## wurtzite GaN, fluorine-vacancy pair (F(N)–V(Ga)), charge +2, spin 3/2, about Cs symmetry, nucleus: Ga with 4 N at 1.93 to 1.94 Å, 1.94 Å from the atom with the most spin, mean of 2 alike
DD-PBE0 on HSE06 geometries results
remark: a state with opposed spins is lower; the ground state is unsure
⁶⁹Ga quadrupolar coupling constant CQ: 9.16 MHz
local spin population from Voronoi analysis: -0.001 electrons

## monoclinic Ga2O3, nitrogen incorporated on the oxygen sublattice (N(O)), charge 0, spin 1/2, on the O site with 3 Ga at a mean 1.87 Å, about Cs symmetry, nucleus: Ga with 4 O at 1.83 to 1.86 Å, 3.39 Å from the atom with the most spin, mean of 2 alike
HSE results
remark: the sign means little, as η is near 1
⁶⁹Ga quadrupolar coupling constant CQ: 14.5 MHz
ηQ: 0.96